Computed values

Te_Si in C40 MoSi2 was studied in r²SCAN with HSE06 band edges (remark: a further charge may be stable; this method missed its lab check), where its maximum stable charge state, q_max equals 2 e and its lowest stable charge state equals 0.00 e.

Within RPBE ΔSCF on r²SCAN+rVV10 geometries, an O atom (bonded to C, and to Si of the surface; accepting an H bond from O) of intact adsorbed acetylacetone (enol) on clean Si-Co-Si trilayer-terminated CoSi2(111) (at a coverage of 0.91/nm²) (remark: not checked against measurements) is found to have a core-level O 1s binding-energy shift (relative to O bonded to C in gaseous Hacac, after adding the adsorbate-free surface's work function) of -0.85 eV.

Within r²SCAN + harmonic transition-state theory, S hopping between interstitial positions in Cu (Fm-3m, no. 225) (remark: not checked against measurements; the small cell strains the saddle, raising its energy; most of the impurity would be trapped at vacancies, so a measured diffusivity would be lower) is found to have a log10 of the diffusion coefficient in m²/s at 100 °C of -14.6, a log10 of the diffusion coefficient in m²/s at 400 °C of -10.8, a log10 of the diffusion coefficient in m²/s at 800 °C of -9.0, a diffusion activation energy Q (from the slope of the Arrhenius plot at 400 °C) of 0.63 eV and a log10 D0 (D0 in m²/s, T = 400 °C) of -6.1.

Within ωB97M-V//ωB97X-D3(BJ), the gas-phase dissociative electron attachment e⁻ + CoCp(CO)2 → CoCp(CO)⁻ + CO (remark: not checked against measurements; unsure, as CCSD(T) disagrees; the double hybrid and the other functionals disagree; spin-contaminated) is found to have a thermodynamic threshold energy at 0 K of 0.28 eV.

Within r2SCAN meta-GGA, an O atom (bonded to 4 Zn; to 3 Zn without the defect; 3.12 Å from the defect) at an O vacancy holding two H (charge +2; as one H on metal and a hydroxyl; the missing O was bonded to 4 Zn; nearest metals Zn at 2.0 Å, Zn at 2.3 Å, Zn at 2.3 Å, Zn at 2.3 Å and Zn at 3.5 Å) in amorphous phase of In-Ga-Zn-O with 1:1:4 cation stoichiometry (remark: such values missed their lab check; a learned potential made the glass) is found to have an electric quadrupole coupling constant C_Q of the O-17 nucleus of -3.95 MHz and a η (EFG) of 0.76.

The reaction O-H* + Hf(NMe2)4 → O-Hf(NMe2)3* + HNMe2 (Hf(NMe2)4 = tetrakis(dimethylamido)hafnium) at a full inhibitor layer of 2,2,6,6-tetramethyl-3,5-heptanedione (enol) (bound by Hthd + OH* → C11H19O2* + H2O; 1.4 per nm²) on a-SiO2 slab with 4.1 surface OH per nm² (1.45 nm² slab cell, gas phase at 10 Pa) was studied in transition-state theory on r²SCAN+rVV10 (remark: not checked against measurements; from a constrained structure, not a true saddle; one patch of a glass that a learned potential made; the reference layer relaxed to a lower form; the slab has a lower form; with estimated vibrations), where its Arrhenius parameter Ea for the rate constant from the adsorbed state at 250 °C equals 1.23 eV, its log10 of the attempt frequency for reaction from the adsorbed state in s⁻¹ at 250 °C equals 9.9, its log10 of the first-order rate constant for reaction of the adsorbed species, in s⁻¹, at 250 °C equals -1.9, its log10 of the back-reaction rate constant in s⁻¹ at 250 °C equals 4.1 and its log10 of the reactive sticking coefficient at 250 °C equals -13.5.

The reaction [C2H5O]* + MoO2Cl2 → Cl* + [C2H5O]MoO2Cl at a full inhibitor layer of ethanol (bound by EtOH + OH* → C2H5O* + H2O; 4.1 per nm²), less one molecule per cell, on a-TiO2 slab with 4.1 surface OH per nm² (cell footprint 1.46 nm²) was studied in optB88-vdW//r²SCAN+rVV10 (remark: not checked against measurements; in the adsorbed product the ligand only bridges to the surface; one patch of a glass that a learned potential made), where its reaction energy from the separated reactants to the adsorbed products equals -1.36 eV.

a 6-atom Mo cluster on monolayer WSe2 (unreacted with the surface) was studied in r²SCAN+rVV10 (remark: this method missed its lab check; the program warned about an electronic state), where its energy of the heaped or upright form less the flat-lying form equals -2.11 eV.

the third transition state in the aqueous cleavage of the Ge-H bond of Ge(SiH3)(OH)2-H (a cluster model of SiGe) by F⁻ (3 further explicit waters, etchant at 1 mol/L, associative path; at this point: H transfer) was studied in ωB97M-V/SMD//B3LYP-D4, where its IAO partial charge of the central Ge equals 1.32 e and its net atomic charge of the leaving H from IAO population analysis equals -0.46 e.

Within HSE06 hybrid DFT, Vac_Si in 4H-SiC (P63mc, no. 186) (4H polytype, charge -3, spin 1/2, on the quasi-cubic site of Si, about Cs symmetry, nucleus: C with 4 Si at 1.87 to 1.91 Å, 3.15 Å from the atom with the most spin) (remark: rough, as it's sensitive to the k-mesh) is found to have an isotropic ¹³C hyperfine coupling constant of -4.33 MHz and a b(¹³C) (where A∥ = a + 2b) of 2.32 MHz.

Within B2GP-PLYP-D3(BJ)//ωB97X-D3(BJ), the gas-phase dissociation Zn(OH)(hfac) → Zn(OH) + hfac (hfac: hexafluoroacetylacetonato) (remark: not checked against measurements) is found to have a dissociation energy at 0 K of 4.45 eV.

Within PBEsol on HSE06 geometries, Co_i in monoclinic HfO2 (P21/c, no. 14) (charge +1, spin 1, about Ci symmetry, nucleus: Co with 4 O at 2.00 to 2.04 Å and 2 Hf at 2.48 Å, part of the defect and with the most spin) (remark: transition-metal guests' couplings missed their lab check; the orbital term is left out, and may be large) is found to have an isotropic hyperfine coupling constant of ⁵⁹Co of -50.3 MHz and a ⁵⁹Co anisotropic HFCC T (A∥ = a_iso + 2T) of 46.4 MHz.

Within rev-vdW-DF2, the CH3C(C)C(C)CH2 + O → CH2C(C)C(C)CH2 + OH reaction with all species adsorbed on Ru(10-15) (remark: not checked against measurements) is found to have a ΔrE for separately adsorbed species of 0.24 eV.

An In atom (bonded to 6 O at 2.13 to 2.28 Å) in amorphous In-Ga-Zn oxide (In:Ga:Zn = 10:1:1) (defect-free, quenched sample 3) was studied in HSE06 on r²SCAN geometries (remark: such values missed their lab check, which had only other elements; a learned potential made the glass), where its QCC C_Q for In-115 equals 88 MHz.

Within HSE06-D3(BJ)//r²SCAN+rVV10 with a ωB97M-V cluster correction, the reaction H* + H* → H2(g) (recombinative desorption) at the two atoms of one dimer (Si-H and Si-H) on H/Si(001)-(2×1) (cell cross-section 2.36 nm² parallel to the surface) (remark: r2SCAN+rVV10 missed its lab check on barriers) is found to have an activation energy barrier (Ea) of 2.86 eV and an energy barrier of the reverse surface reaction, from adsorbed products of 0.64 eV.

Within rev-vdW-DF2//r²SCAN+rVV10, the reaction WCl5 → WCl4* + Cl* at a full inhibitor layer of (dimethylamino)trimethylsilane (bound by SiMe3(NMe2) → SiC5H14N* + ½ H2; 2.0 per nm²), less one molecule per cell, on bare W(110) surface (cell footprint 1.48 nm²) (remark: not checked against measurements; other bonds change too) is found to have a reaction energy from the separated reactants to the adsorbed products of -6.74 eV.

Within rev-vdW-DF2, Mo–I bond cleavage in adsorbed MoI on Mo(321), leaving Mo* and I* (remark: this method missed its lab check) is found to have a forward activation barrier from the adsorbed reactant of 0.20 eV.

Within r²SCAN+rVV10, the reaction Mo(MeCp)(CO)2(NO) → C8H6MoNO3* + H* (by C-H scission; Mo(MeCp)(CO)2(NO) = dicarbonyl(methylcyclopentadienyl)(nitrosyl)molybdenum) on bare Co(0001) surface (cell footprint 0.84 nm²) (remark: this method missed its lab check on barriers; other bonds change too) is found to have an Ea from the adsorbed state of 1.35 eV and an apparent activation energy relative to the separated reactants of -1.90 eV.

yttrium-doped tetragonal Hf0.5Zr0.5O2 (space group P42/nmc) with Y on 6.25% of its cation sites and compensating vacancies on 1.56% of its O sites (Hf15Zr15Y2O63 SQS supercell, one configuration, matched to the polar phase's (001) plane at +2% biaxial strain, own lowest-energy orientation) was studied in r²SCAN+rVV10 (remark: the tetragonal cell is distorted, and is tetragonal only on average), where its effective coordination of Y atoms equals 6.7, its d_mean(Y), bond length equals 2.272 Å, its effective coordination of Hf atoms equals 6.3, its d_mean(Hf), bond length equals 2.115 Å, its effective coordination of Zr atoms equals 6.4 and its d_mean(Zr), bond length equals 2.129 Å.

Within transition-state theory on rev-vdW-DF2//r²SCAN+rVV10, the reaction CF3C2H4SH → C3H4F3S* + H* (by S-H scission) on a-Al2O3 slab with 7.2 surface OH per nm² (1.11 nm² slab cell, gas phase at 10 Pa) (remark: this method missed its lab check on sticking probabilities; a lower path may exist; one patch of a glass that a learned potential made; the slab has a lower form; with estimated vibrations) is found to have a log10 of the first-order rate constant for reaction of the adsorbed species, in s⁻¹, at 250 °C of 4.1.

Within CCSD(T)//ωB97X-D3(BJ), the gas-phase reaction e + SiI → Si⁺ + I + 2e (remark: not checked against measurements) is found to have a thermodynamic threshold energy at 0 K of 11.07 eV.

HfCoAs (hafnium cobalt arsenide) (Pnma, no. 62) (crystal structure from r2SCAN, cell edges b, a, c in order of increasing length) was studied in LAK + Boltzmann transport with a constant mean free path (remark: the same calculation in r2SCAN missed its lab check; its Fermi surface is small, so slight doping could change this greatly), where its ordinary RH (B ∥ a, B → 0, 295 K) equals -258 ×10⁻¹⁰ m³/C, its weak-field ordinary Hall coefficient at 295 K with the magnetic field along the b axis equals 8.63 ×10⁻¹⁰ m³/C, its initial slope dρ_H/dB of the ordinary Hall resistivity at 295 K for B ∥ c (negative if electron-like) equals 167 ×10⁻¹⁰ m³/C and its directionally averaged low-field Hall coefficient R0 at T = 295 K equals -27.7 ×10⁻¹⁰ m³/C.

Within GGA-PBEsol, Hf0.5Zr0.5O2 (polar orthorhombic Pca2₁) doped with Ga on 6.25% of the cation sublattice and charge-balanced by vacancies on 1.56% of O sites (0% biaxially strained (001) film, disorder represented by a single Hf15Zr15Ga2O63 SQS, concerted polarization flip along the tetragonal pathway) (remark: the same calculation in r2SCAN+rVV10 missed its lab check; real films switch at far lower fields) is found to have a forward-switching intrinsic Ec, from the steepest gradient of the energy–polarization path of 7.1 MV/cm and an intrinsic coercive field for backward switching, from the steepest slope of the energy path of 4.7 MV/cm.

the gas-phase dissociative ionization e⁻ + (SiH2O)3 → H5O3Si3⁺ (SMILES O1[SiH]O[SiH2]O[SiH2]1) + H + 2 e⁻ (parent molecule: cyclotrisiloxane) was studied in CCSD(T)//ωB97X-D3(BJ) (remark: not checked against measurements), where its thermodynamic threshold energy at 0 K equals 10.76 eV.